Simulation summary

We ran r²SCAN on SnAg₄Sc₅ [No. 123] and found that its calculated density is 6.284 g cm⁻³, its mean distance to the closest neighbouring atom is 2.966 angstrom, its lattice parameter along the a axis is 3.445 angstrom, its c is 17.26 angstrom and its avg. NN distance at the Sn site (8 neighbors) is 3.089 angstrom.